First-principles data

According to r2SCAN, static, by perturbation theory, C<sub>5</sub>N<sub>6</sub> (No. 154) has a largest static d for like polarisations of 0.82 pm/V and a powder-averaged static d of 0.566 pm/V.
According to the static χ⁽²⁾, static, by perturbation theory, Sc<sub>4</sub>Ba<sub>3</sub>O<sub>9</sub> (No. 166) has a largest static d for like polarisations of 0.00 pm/V and a powder-averaged static d of 0.00 pm/V.
At the the static χ⁽²⁾, static, by perturbation theory level, Pb9(ClO4)2F16 (R-3) shows a largest static d for like polarisations of 0.00 pm/V and a powder-averaged static d of 0.00 pm/V.
At the r2SCAN, static, by perturbation theory level, Si<sub>3</sub>As<sub>4</sub> (No. 215) shows a largest static d for like polarisations of 213.48 pm/V and a powder-averaged static d of 156.25 pm/V.
According to r2SCAN, static, by perturbation theory, Zn2SnSe4 (I-42m) has a largest static d for like polarisations of 60.39 pm/V and a powder-averaged static d of 44.20 pm/V.
At the r2SCAN, static, by perturbation theory level, Sn4SiSe6 (Cc) shows a largest static d for like polarisations of 49.46 pm/V and a powder-averaged static d of 28.65 pm/V.
At the r2SCAN, static, by perturbation theory level, InScS<sub>3</sub> (No. 36) shows a largest static d for like polarisations of 17.37 pm/V and a powder-averaged static d of 12.20 pm/V.
At the r2SCAN, static, by perturbation theory level, CsBeBr3 (R3m) shows a largest static d for like polarisations of 1.19 pm/V and a powder-averaged static d of 0.80 pm/V.
At the r2SCAN, static, by perturbation theory level, K<sub>3</sub>CuC<sub>4</sub>N<sub>4</sub> (No. 161) shows a largest static d for like polarisations of 1.39 pm/V and a powder-averaged static d of 1.226 pm/V.
At the r2SCAN, static, by perturbation theory level, LiSi<sub>2</sub>N<sub>3</sub> (No. 36) shows a largest static d for like polarisations of 1.54 pm/V and a powder-averaged static d of 0.977 pm/V.
At the r2SCAN, static, by perturbation theory level, CuBC4N4 (P-43m) shows a largest static d for like polarisations of 23.61 pm/V and a powder-averaged static d of 17.28 pm/V.
According to r2SCAN, static, by perturbation theory, ordered ZnSe<sub>0.2</sub>S<sub>0.8</sub> (No. 119) has a largest static d for like polarisations of 13.62 pm/V and a powder-averaged static d of 9.97 pm/V.
At the r2SCAN, static, by perturbation theory level, ErBiCl6 (Amm2) shows a largest static d for like polarisations of 2.74 pm/V and a powder-averaged static d of 1.54 pm/V.
At the r2SCAN, static, by perturbation theory level, AlSiCN (No. 156) shows a largest static d for like polarisations of 4.93 pm/V and a powder-averaged static d of 3.39 pm/V.
According to r2SCAN, static, by perturbation theory, Pb<sub>2</sub>Ag<sub>3</sub>Cl<sub>7</sub> (No. 36) has a largest static d for like polarisations of 2.69 pm/V and a powder-averaged static d of 1.71 pm/V.
According to r2SCAN, static, by perturbation theory, MoCu<sub>2</sub>Se<sub>4</sub> (No. 121) has a largest static d for like polarisations of 83.45 pm/V and a powder-averaged static d of 61.08 pm/V.
According to r2SCAN, static, by perturbation theory, In<sub>4</sub>ZnP<sub>4</sub>S (No. 160) has a largest static d for like polarisations of 76.32 pm/V and a powder-averaged static d of 48.82 pm/V.
At the r2SCAN, static, by perturbation theory level, SrSiTeO<sub>6</sub> (No. 149) shows a largest static d for like polarisations of 2.95 pm/V and a powder-averaged static d of 2.036 pm/V.
At the r2SCAN, static, by perturbation theory level, CdSeO<sub>4</sub> (No. 31) shows a largest static d for like polarisations of 2.43 pm/V and a powder-averaged static d of 1.36 pm/V.